We ran DFT-r2SCAN on LiCu<sub>5</sub>B<sub>12</sub>O<sub>24</sub> [I-4] and found that its atomic volume is 8.8 Å^3/atom.